DFT results

Al<sub>3</sub>Nb (niobium trialuminide) (I4/mmm), 0.2 at% Nb above stoichiometry, D0_22 (tI8) polymorph by r²SCAN + transition-state theory with r²SCAN vibrations (remark: this method missed its lab check on diffusion in compounds; leaves out a mechanism that could be faster; uses lower magnetic states in which it wasn't relaxed; a lower path may exist) => Arrhenius activation energy at 300 °C of the net-transport (not tracer) diffusivity of Nb (along c) 2.93 eV, log10 of the net-transport (not tracer) diffusivity of Nb in cm²/s at 100 °C (along c) -43.3, log10 of the net-transport (not tracer) diffusivity of Nb in cm²/s at 300 °C (along c) -29.5, log10 of the net-transport (not tracer) diffusivity of Nb in cm²/s at 400 °C (along c) -25.7, prefactor of the net-transport (not tracer) diffusivity of Nb (along c) 0.0002 cm²/s, activation volume of the net-transport (not tracer) diffusivity of Nb (along c) 0.86 atomic volumes
amorphous InGaZnO4 (cooled at 3 K/ps), O atom (neighbours Ga at 1.80 Å (which has 4 O), Ga at 1.85 Å (4 O), In at 2.16 Å (6 O); 3.65 Å from the defect) at an O vacancy holding one H (charge +1; as H on metal; the missing O was bonded to 1 In, 1 Ga and 2 Zn; nearest metals Zn at 1.8 Å, In at 2.2 Å, Zn at 2.3 Å, Zn at 3.0 Å and Ga at 3.1 Å) by r²SCAN ΔSCF (remark: not checked against measurements; a learned potential made the glass; without the cell's charged background, about 0.2 eV higher per unit of positive charge) => core-level O 1s binding-energy shift (relative to its element's mean in the defect-free film) 0.00 eV
CH<sub>3</sub>-terminated amorphous SiO<sub>2</sub> (4.1 Si-CH<sub>3</sub> nm⁻²), surface Si atom (bonded to 4 O; 2.2 Å below the adsorbate-free surface's top heavy atom) beside reacted Cl2 (split into CH3Cl (with CH3 from the slab, with no bond to the surface) and Cl (on Si)), θ = 0.69 nm⁻² by r²SCAN ΔSCF on r²SCAN+rVV10 geometries (remark: its lab check passed, but had no case like this; one small patch, and a learned potential made the glass; other products may be lower) => core-level Si 2p3/2 binding energy (from the vacuum level of the adsorbate-free surface, calibrated to one measured line) 108.09 eV, core-level Si 2p3/2 binding-energy shift (relative to the substrate's own line) 0.00 eV, initial-state part of the Si 2p3/2 shift (relative to the substrate's own line) -0.11 eV, final-state (screening) part of the Si 2p3/2 shift (relative to the substrate's own line) 0.11 eV
wurtzite AlN with 33.3% Lu on the cation sublattice, (0001) film, in-plane biaxial strain -2%, a single quasi-random Al<sub>32</sub>Lu<sub>16</sub>N<sub>48</sub> configuration by r²SCAN+rVV10 => mean Born effective charge of Al (perpendicular to c) 2.62 e, mean Born effective charge of Al (along c) 2.73 e, mean Born effective charge of Lu (perpendicular to c) 2.88 e, mean Born effective charge of Lu (along c) 3.05 e, mean Born effective charge of N (perpendicular to c) -2.71 e, mean Born effective charge of N (along c) -2.84 e